DFT results

MgGeS3 in #14; HSE06; calculated layer band gap 3.89 eV
Pt2SnS6 in C2/m; HSE06; calculated layer band gap 2.36 eV
C6H4N4O3Zn in P21/c; HSE06; calculated layer band gap 4.17 eV
Mg3In2F8 in #12; HSE06; calculated layer band gap 4.90 eV